DFT results

r²SCAN run on Sc₅Ni₄Si₆ (No. 71), H interstitial finished: binding energy Eb of one inserted H atom = -0.02 eV, change in cell volume induced by one extra hydrogen atom = 0.7 Å3, difference in total cell magnetic moment (with minus without one interstitial H atom) = 0.00 μ_B
r²SCAN run on YPdTl (No. 189), H interstitial finished: binding energy Eb of one inserted H atom = 0.44 eV, change in cell volume induced by one extra hydrogen atom = 3.4 Å3, difference in total cell magnetic moment (with minus without one interstitial H atom) = 0.00 μ_B
r²SCAN run on K₂SnBi (No. 57), H interstitial finished: binding energy Eb of one inserted H atom = -0.20 eV, change in cell volume induced by one extra hydrogen atom = 11.2 Å3, difference in total cell magnetic moment (with minus without one interstitial H atom) = 0.00 μ_B
r²SCAN run on orthorhombic BeSiN₂ (No. 33), H interstitial finished: binding energy Eb of one inserted H atom = -3.56 eV, change in cell volume induced by one extra hydrogen atom = 2.5 Å3, difference in total cell magnetic moment (with minus without one interstitial H atom) = 1 μ_B
r²SCAN run on Zr₃GaC (No. 63), H interstitial finished: binding energy Eb of one inserted H atom = 1.04 eV, change in cell volume induced by one extra hydrogen atom = 0.6 Å3, difference in total cell magnetic moment (with minus without one interstitial H atom) = 0.00 μ_B
r²SCAN run on Li₂Mg₆Al (No. 69), H interstitial finished: binding energy Eb of one inserted H atom = -0.13 eV, change in cell volume induced by one extra hydrogen atom = 11.4 Å3, difference in total cell magnetic moment (with minus without one interstitial H atom) = 0.00 μ_B
r²SCAN run on MgCuGa (No. 38), H interstitial finished: binding energy Eb of one inserted H atom = -0.23 eV, change in cell volume induced by one extra hydrogen atom = 3.4 Å3, difference in total cell magnetic moment (with minus without one interstitial H atom) = 0.00 μ_B
r²SCAN+rVV10 run on wurtzite InP (No. 186), H interstitial finished: binding energy Eb of one inserted H atom = -1.57 eV, change in cell volume induced by one extra hydrogen atom = 5.7 Å3, difference in total cell magnetic moment (with minus without one interstitial H atom) = 1 μ_B
r²SCAN run on La₃Ni₂Cu₃ (No. 63), H interstitial finished: binding energy Eb of one inserted H atom = 0.62 eV, change in cell volume induced by one extra hydrogen atom = 0.6 Å3, difference in total cell magnetic moment (with minus without one interstitial H atom) = 0.00 μ_B
r²SCAN run on Y₂PtGe (No. 11), H interstitial finished: binding energy Eb of one inserted H atom = 0.24 eV, change in cell volume induced by one extra hydrogen atom = -0.7 Å3, difference in total cell magnetic moment (with minus without one interstitial H atom) = 0.00 μ_B
r²SCAN run on ScPd2Ga (Fm-3m), interstitial H finished: binding energy Eb of one inserted H atom = -0.35 eV, change in cell volume induced by one extra hydrogen atom = 4.7 Å3, difference in total cell magnetic moment (with minus without one interstitial H atom) = 0.00 μ_B
r²SCAN run on LaPdPb (P-62m), interstitial H finished: binding energy Eb of one inserted H atom = 0.43 eV, change in cell volume induced by one extra hydrogen atom = 3.0 Å3, difference in total cell magnetic moment (with minus without one interstitial H atom) = 0.00 μ_B